a Ge vacancy near the interface between SiO2 and relaxed Si0.25Ge0.75(001) (4.7 Å into the Si0.25Ge0.75 from interface 2, at a site bonded to 3 Ge + 1 Si) was studied in HSE (remark: one site in one model; this method missed its lab check), where its isotropic Ge-73 hyperfine coupling of the atom with the most spin (charge state -3) equals -222.4 MHz.